| crystal | system | theory | remark | lowest principal value of the force dipole tensor at defect charge q = +1, Fermi level at the top of the valence band (positive when it dilates the crystal) [eV] | middle principal elastic dipole moment at charge +1, Fermi level at VBM (sign convention: positive expands the crystal) [eV] | largest principal value of the elastic dipole tensor in charge state +1 with the Fermi level at the VBM (positive for lattice expansion) [eV] |
|---|---|---|---|---|---|---|
| zircon-type ZrSiO4 | interstitial H atom, most stable configuration on the diffusion path | HSE | not checked against measurements | -0.6 | 2.6 | 5.8 |